Computed values

## orthorhombic BeSiN2 (Pna2_1, orthorhombic)
rSCAN results
electron effective mass: 0.47 mₑ

## ordered Mg0.5Zn0.5ZrPt2 (R3m, rhombohedral), ordered R3m structure with 25% unlike-atom pairs
PBEsol results
theoretical VBM–CBM gap: 0.00 eV

## ordered Cd0.375Mg0.625Se0.5Te0.5 (R3m, rhombohedral)
r²SCAN results
calculated density: 4.358 g cm⁻³
avg. NN distance rNN: 2.669 angstrom
a-axis lattice constant: 4.420 angstrom
unit-cell edge length c: 86.80 angstrom
average nearest-neighbor distance at the 4-coordinate Mg site: 2.693 angstrom

## ordered SnS1.5Se0.5, sheet
r²SCAN results
CBM depth below vacuum: 5.22 eV

## Ni3Sn-type Ni3In
HSEsol results
magnetic moment: 0.41 μB per atom

## Nb2RuCo3 (R-3m, rhombohedral), (0001) biaxial strain, ε = -1.5%
SCAN results
DOS within ~0.2 eV of EF: 1.393 states/eV per atom

## V3Te4 (R-3)
HISS results
remark: doubtful
theoretical minimum vertical band gap: 0.668 eV

## PuRu2Si2 (Fmmm, orthorhombic), (001) biaxial strain, ε = +2.4%
optB86b-vdW results
remark: not the ground state
magnetic moment: 0.00 μB per atom

## Cs2O (R-3m, rhombohedral)
PBEsol results
mean atomic volume: 33.9 Å³ per atom

## V5RhIn2 (P-4m2, tetragonal), under +4.5% shear between [100] and [001]
PBEsol+DMFT results
theoretical VBM–CBM gap: 0.00 eV

## Ba2Pb4TiO8 (I4/mmm, tetragonal)
r²SCAN results
calculated density: 7.696 g cm⁻³
avg. NN distance rNN: 2.325 angstrom
a-axis lattice constant: 7.276 angstrom
unit-cell edge length c: 10.43 angstrom
average nearest-neighbor distance at the 6-coordinate Pb site: 2.622 angstrom

## Ga2CrTeO8 (Cmmm)
PBEsol+DMFT results
maximum dynamically screened moment of a d shell in the paramagnetic state: 2.034 μB
largest equal-time local magnetic moment of any d shell: 2.365 μB